With hybrid DFT (HSE06), we obtain for oxygen vacancy (V_O) in amorphous indium zinc oxide with In:Zn = 5:1 (S7 (174-atom structural model)) (remark: a learned potential made the glass; not checked against measurements; the RPA puts such levels lower in energy; corrected for the glass's own relaxation) an EC − ε(+2/0) with each charge state at its lowest-energy site of -0.83 eV. Calculations on the reaction O-H* + RuO4 → O-RuO3(OH)* at a full inhibitor layer of 2,2,6,6-tetramethyl-3,5-heptanedione (enol) (bound by Hthd + OH* → C11H19O2* + H2O; 1.4 per nm²) on amorphous SiO2 with 4.1×10¹⁴ OH/cm² (surface cell area 1.45 nm²) with HSE06-D3(BJ)//r²SCAN+rVV10 (remark: not checked against measurements; one patch of a glass that a learned potential made; the reference layer relaxed to a lower form; the slab has a lower form) yield an apparent barrier (transition state vs. separated reactants) of 1.20 eV, an activation barrier relative to the adsorbed state of 1.67 eV, a TS energy on the inhibited surface relative to that on the uninhibited surface, each at its best site of 0.39 eV and an adsorbed-product state energy with respect to the isolated reactants of 0.76 eV. Calculations on the reaction SiH2Cl2(g) → SiHCl2* + H* (dissociative adsorption; SiHCl2 goes to the Ge atom and H to the Si atom) at two bonded surface atoms (bare Si and bare Ge) on otherwise H-covered Si(110) (1.25 nm² cell) with r²SCAN+rVV10 (remark: this method missed its lab check on barriers) yield an Ea from the adsorbed state of 0.34 eV, an apparent activation energy (TS relative to the separated reactants) of -0.06 eV, an energy barrier of the reverse step of 2.11 eV and an energetic span δE, max(Ej − Ei) with state j after state i of 0.34 eV. Calculations on monoclinic (P21/c) ZrO2 with Er on 18.8% of the cation sites and compensating vacancies on 4.69% of the O sites (stress-free, one quasi-random Zr26Er6O61 cell) with DFT (LDA) (remark: not checked against measurements) yield a one third of the trace of the optical dielectric tensor of 5.02. With transition-state theory on optB88-vdW//r²SCAN+rVV10, we obtain for the reaction MoO2Cl2 → MoOCl2* + O* at a full inhibitor layer of aniline (bound by aniline → C6H6N* + ½ H2; 2.6 per nm²) on bare Mo(110) surface (surface cell area 1.54 nm², p = 10 Pa) (remark: not checked against measurements; the inhibitors move aside, over an unknown barrier; with estimated vibrations) a log10 of the rate constant of the reverse reaction in s⁻¹ at 400 °C of 11.9. Calculations on an O atom (bonded to 3 In and 1 Zn at 2.07 to 2.24 Å) in In-Ga-Zn oxide (amorphous, 5:1:3 metal atomic ratio) (defect-free quenched configuration #3) with LAK on r²SCAN geometries (remark: such values missed their lab check; a learned potential made the glass) yield a NQCC C_Q for ¹⁷O of -0.78 MHz. Calculations on the N_O defect in a-In-Ga-O (In/Ga = 2/1) (O site with Ga–O = 1.85 Å and In–O = 2.07, 2.11 Å before defect formation, EF = E_CBM, chemical potentials from ½N2 and ½O2) with hybrid DFT (HSE06) (remark: a learned potential made the glass; not checked against measurements, and a related check on crystals missed; a single hole may be bound too weakly; one site in one model; may include the glass's own relaxation) yield a formation energy in charge state 0 of 4.73 eV. With ωB97M-V//ωB97X-D3(BJ), we obtain for the gas-phase oxidative addition Ir(MeCp) + CH3OH → IrH(CH3O)(MeCp) (remark: this method missed its lab check on activation energies; strong spin-orbit coupling is left out) a ΔH‡(298 K) relative to separated reactants on the triplet surface of -39.7 kJ mol⁻¹. With rev-vdW-DF2, we obtain for solid Zr(C5H15N2Si)3Cl (C5H15N2Si has SMILES CN(C)[N-][Si](C)(C)C) (P21/c molecular crystal with 4 formula units in the primitive unit cell) (remark: this method missed its lab check on differences between like compounds; this functional's sublimation energies depend on the pseudopotentials) a sublimation energy excluding zero-point and thermal contributions of 140.8 kJ mol⁻¹, a sublimation enthalpy at 298 K, estimated as the static lattice energy magnitude minus 2RT of 135.9 kJ mol⁻¹, an E_coh (relative to isolated molecules at the in-crystal geometry) of 149.7 kJ mol⁻¹ and a molecular relaxation energy (gas-phase minimum minus isolated molecule at its crystal geometry) of -8.8 kJ mol⁻¹. With DFT (r2SCAN), we obtain for Li replacing Al (LiAl) in theta-copper dialuminide (remark: not checked against measurements) a lowest eigenvalue of the elastic dipole tensor (positive for lattice expansion) of -1.1 eV, an intermediate principal elastic dipole component (sign convention: positive = expansive) of -0.4 eV and an elastic dipole tensor, max. principal value (> 0 for expansion) of 1.8 eV. With DFT (r2SCAN), we obtain for a germanium dangling bond back-bonded to three germanium atoms near the interface of GeO2 with Ge(001) (1.5 Å into the Ge from interface 2, total charge +1, reaction: Ge-H + H on an anion → bare Ge + H2) (remark: one path at one site in one model; a higher saddle may be missing; a lower spin state wasn't relaxed; not checked against measurements) a relative energy of the transition state (zero: isolated neutral dangling bond + gaseous H2 + hole at the top of the Ge valence band) of 0.92 eV. With scalar-relativistic CCSD(T), we obtain for an isolated pair of neutral Ga atoms (lowest electronic state found, classical scattering by the repulsive part of the potential, by centre-of-mass energy) (remark: not checked against measurements) a transport cross section at 100 eV of 3.65 Å² and a transport cross section at 300 eV of 2.33 Å².